DFT results

Within BEEF-vdW, AuNi2La3 in P4/mmm is found to have a mean atomic volume of 24.5 Å³ per atom. Within PET-OMAD-S+D3(BJ) (machine-learned potential), ordered InSe0.75S0.25 in Cm is found to have a polycrystalline shear modulus in the Voigt-Reuss-Hill approximation of 18.52 GPa, an E_Hill of 47.13 GPa and a ν_VRH of 0.272. Within r2SCAN+D3(BJ), MoCu2Br6 in R-3 (+2.4% biaxial strain in the (0001) plane) is found to have an ε_⊥ (normal to the (0001) plane) of -0.987 %. CaCs2I3Cl in Immm was studied in HSE06+BSE, where its ground-state direct-exciton binding energy equals 1.052 eV, its lowest bright exciton energy equals 4.079 eV and its real part of the complex refractive index at 589 nm with excitonic effects equals 1.947. PtLa2S in R-3m (on the lattice of La2PtSe) was studied in rMGGAC, where its mean density of states in a window of roughly ±0.2 eV centred on E_F equals 0.670 states/eV per atom and its mean Fermi speed equals 2.492 10⁵ m/s. Within r2SCAN+rVV10, Nb3Ni in Pm-3n is found to have a mean atomic volume of 16.2 Å³ per atom. Within rVV10, NiPTe in P3m1 is found to have an incompressibility of 57 GPa. ZnSn2N in P63/mmc (on the lattice of Ti2ZnN) was studied in vdW-DF-cx, where its mean density of states in a window of roughly ±0.2 eV centred on E_F equals 0.320 states/eV per atom. LaCuP in P63/mmc (on the lattice of LaRhP) was studied in r2SCAN meta-GGA, where its Drude ħω_p (rms average over x, y and z) equals 3.255 eV, its ω_p (basal plane) equals 3.644 eV, its unscreened plasma frequency along c equals 2.286 eV, its ⟨ρλ⟩ (orientational average) equals 15.78 10⁻¹⁶ Ω m², its ρλ perpendicular to the c-axis equals 13.36 10⁻¹⁶ Ω m² and its ρ_0λ along c equals 24.75 10⁻¹⁶ Ω m². Within Stillinger-Weber (force field), CdHg2ZnTe4 in Amm2 is found to have a polycrystalline shear modulus in the Voigt-Reuss-Hill approximation of 17.37 GPa, an E_Hill of 46.20 GPa, a largest normal-mode wavenumber at the simulation cell's Brillouin-zone center of 253.2 cm⁻¹, a mixing energy relative to Cd3ZnTe4 and Hg3ZnTe4 in the Amm2 structure of -0.030 meV/atom, a ν_VRH of 0.330 and a v_L (polycrystal) of 3.128 km s⁻¹. Zn4BeSe2Te3 in Cm (at 2 GPa) was studied in r2SCAN meta-GGA, where its unit cell dimension a equals 21.22 angstrom, its unit-cell edge length b equals 4.089 angstrom, its lattice parameter c equals 5.772 angstrom, its D_calc equals 5.589 g/cm³, its mean nearest-neighbour distance equals 2.427 angstrom and its shortest Te nearest-neighbour distance equals 2.436 angstrom. Within GGA-PBEsol, In3Cu3AuAg2Y3 in Imm2 is found to have an enthalpy of formation of -0.42 eV/atom. GaPd2Ta in P4/mmm was studied in GGA-PBEsol, where its mean atomic volume equals 15.0 Å³ per atom. ordered Cd0.2Mg0.8O in I-4m2 was studied in r2SCAN0, where its calculated direct gap E_g,dir equals 4.430 eV. ZnCaBaTe3 in Cmcm was studied in GGA-PBEsol, where its frequency of the lowest Γ-point optical mode (negative values denote imaginary frequencies) equals 25.54 cm⁻¹, its average electronic part of the relative permittivity equals 7.658 and its static refractive index n(0) averaged over directions equals 2.767. CdAu2Sr in R-3m was studied in r2SCAN meta-GGA (remark: doubtful), where its unscreened plasma frequency along c equals 3.747 eV and its ρ_0λ along c equals 29.41 10⁻¹⁶ Ω m². In2MgSiO6 in R-3 was studied in r2SCAN meta-GGA, where its mean atomic volume equals 10.2 Å³ per atom. Within SevenNet-0 (machine-learned potential), ordered In0.25Al0.75P0.5Sb0.5 in Cm (-1% biaxial strain in the (001) plane) is found to have a frequency of the lowest Γ-point optical mode (negative values denote imaginary frequencies) of 54.12 cm⁻¹. Sc4SnC2Se in P-6m2 was studied in GGA-PBEsol (remark: doubtful), where its phonon-induced electrical resistivity in the c direction at 300 K equals 2792 μΩ-cm. Within GGA-PBEsol, ordered PbZnS1.5Te0.5 in Pm is found to have an electron band mass of 0.41 m₀. Zn2SnSiAs4 in I-42m (at 1 GPa) was studied in HSE06 hybrid DFT, where its calculated bandgap equals 0.78 eV. TiZr2O in C2/c was studied in HSE06 hybrid DFT, where its mean atomic volume equals 16.4 Å³ per atom. Within r2SCAN meta-GGA, AlScSr2O6 in Fm-3m is found to have a mean atomic volume of 12.3 Å³ per atom. AlAuCs2H6 in Cm (on the lattice of Cs2AuGaH6) was studied in HSE06 hybrid DFT (remark: doubtful: it relaxed to a cell whose proportions differ from the given one's by over 8%), where its frequency of the lowest Γ-point optical mode (negative values denote imaginary frequencies) equals 32.95 cm⁻¹.